First-principles data

| Formula | System | Theory | Remark | Charge transition level (CTL) +5/+4 with the β-Ga2O3 VBM set to zero [eV] | Charge transition level (CTL) +4/+3 with the β-Ga2O3 VBM set to zero [eV] |
|---|---|---|---|---|---|
| C on O's site with added H near the interface of amorphous Al2O3 on β-Ga2O3(-201) | 3.4 Å from interface 1 on the β-Ga2O3 side | HISS | one site in one model; a metastable level in HSE06; the passivant doesn't stay bonded at the defect; includes a wider rearrangement of the stack; an unsure charge correction; the same calculation in HSE06 missed its lab check | 3.81 | 2.21 |